## gas-phase reaction [V(vinyl)4]2 → 2 V(vinyl)4
ωB97M(2)//PBE0-D3(BJ) results
remark: not checked against measurements; a ground state's spin is unsure; a species has a lower, rearranged form
heat of dissociation at 298 K: 78.6 kJ/mol

## gas-phase reaction [ZrF4]2 → 2 ZrF4
PBE0-D3(BJ) results
remark: not checked against measurements
heat of dissociation at 298 K: 83.0 kJ/mol
ΔS_rxn at 298 K and 1 bar: 147 J/(mol K)

## the gas-phase reaction [BH2Me]2 → 2 BH2Me
ωB97M(2)//PBE0-D3(BJ) results
remark: not checked against measurements
heat of dissociation at 298 K: 134.8 kJ/mol

## gas-phase reaction [NbH5]2 → 2 NbH5
r²SCAN-D4//PBE0-D3(BJ) results
remark: not checked against measurements
heat of dissociation at 298 K: 291.7 kJ/mol

## gas-phase reaction [AlMe2(OH)]2 → 2 AlMe2(OH)
r²SCAN-D4//PBE0-D3(BJ) results
remark: not checked against measurements
heat of dissociation at 298 K: 234.3 kJ/mol

## the gas-phase reaction [In(CF3)3]2 → 2 In(CF3)3
ωB97M(2)//PBE0-D3(BJ) results
remark: the dimer is a loose pair
heat of dissociation at 298 K: 83.8 kJ/mol

## gas-phase reaction [Zr(NEtMe)4]2 → 2 Zr(NEtMe)4
ωB97M(2)//PBE0-D3(BJ) results
remark: not checked against measurements
heat of dissociation at 298 K: 70.3 kJ/mol

## gas-phase reaction [ZnH2]2 → 2 ZnH2
r²SCAN-D4//PBE0-D3(BJ) results
remark: not checked against measurements
heat of dissociation at 298 K: 59.1 kJ/mol

## gas-phase reaction [In(OSiMe3)3]2 → 2 In(OSiMe3)3
r²SCAN-D4//PBE0-D3(BJ) results
remark: not checked against measurements
heat of dissociation at 298 K: 257.3 kJ/mol

## gas-phase reaction [Hf(OMe)4]2 → 2 Hf(OMe)4
r²SCAN-D4//PBE0-D3(BJ) results
remark: not checked against measurements
heat of dissociation at 298 K: 138.8 kJ/mol

## gas-phase reaction [SnCl4]2 → 2 SnCl4
ωB97M(2)//PBE0-D3(BJ) results
remark: the dimer is a loose pair
heat of dissociation at 298 K: 12.8 kJ/mol

## the gas-phase reaction [Y(NHtBu)3]2 → 2 Y(NHtBu)3
PBE0-D3(BJ) results
remark: not checked against measurements
heat of dissociation at 298 K: 255.2 kJ/mol
ΔS_rxn at 298 K and 1 bar: 199 J/(mol K)

## the gas-phase reaction Rh2Cl2(CO)4 → 2 RhCl(CO)2
ωB97M-V//PBE0-D3(BJ) results
remark: not checked against measurements
298 K dissociation enthalpy: 247.8 kJ/mol

## gas-phase reaction [SnBr2]2 → 2 SnBr2
PBE0-D3(BJ) results
heat of dissociation at 298 K: 109.5 kJ/mol
ΔS_rxn at 298 K and 1 bar: 174 J/(mol K)

## gas-phase reaction [Zn(SH)2]2 → 2 Zn(SH)2
r²SCAN-D4//PBE0-D3(BJ) results
remark: not checked against measurements
heat of dissociation at 298 K: 105.9 kJ/mol

## the gas-phase reaction [Y(NH2)3]2 → 2 Y(NH2)3
ωB97M(2)//PBE0-D3(BJ) results
remark: not checked against measurements
heat of dissociation at 298 K: 283.7 kJ/mol

## gas-phase reaction [Sn(NEtMe)2]2 → 2 Sn(NEtMe)2
r²SCAN-D4//PBE0-D3(BJ) results
remark: not checked against measurements
heat of dissociation at 298 K: 116.9 kJ/mol

## gas-phase reaction Cu3I3 → 3 CuI
PBE0-D3(BJ) results
remark: not checked against measurements
298 K dissociation enthalpy: 510.6 kJ/mol
ΔS_rxn (298 K, 1 bar): 309 J/(mol K)

## gas-phase reaction [Lu(NEtMe)3]2 → 2 Lu(NEtMe)3
r²SCAN-D4//PBE0-D3(BJ) results
remark: not checked against measurements
heat of dissociation at 298 K: 244.1 kJ/mol

## gas-phase reaction [GaH2(OtBu)]2 → 2 GaH2(OtBu)
CCSD(T)//PBE0-D3(BJ) results
remark: not checked against measurements
heat of dissociation at 298 K: 203.5 kJ/mol

## gas-phase reaction [CuCl]2 → 2 CuCl
CCSD(T)//PBE0-D3(BJ) results
remark: not checked against measurements
heat of dissociation at 298 K: 222.9 kJ/mol

## gas-phase reaction [AlMe2(OiPr)]2 → 2 AlMe2(OiPr)
ωB97M-V//PBE0-D3(BJ) results
remark: not checked against measurements
heat of dissociation at 298 K: 254.4 kJ/mol
Gibbs energy change on reaction at 298 K and 1 bar: 187 kJ/mol
Gibbs energy change on reaction at 500 K and 1 bar: 143 kJ/mol
Gibbs energy change on reaction at 700 K and 1 bar: 101 kJ/mol

## gas-phase reaction [B(NH2)3]2 → 2 B(NH2)3
ωB97M-V//PBE0-D3(BJ) results
remark: not checked against measurements; the dimer is a loose pair
heat of dissociation at 298 K: 14.0 kJ/mol
Gibbs energy change on reaction at 298 K and 1 bar: -32 kJ/mol
Gibbs energy change on reaction at 500 K and 1 bar: -63 kJ/mol
Gibbs energy change on reaction at 700 K and 1 bar: -93 kJ/mol

## the gas-phase reaction [BBr3]2 → 2 BBr3
CCSD(T)//PBE0-D3(BJ) results
remark: not checked against measurements; the dimer is a loose pair
heat of dissociation at 298 K: 11.2 kJ/mol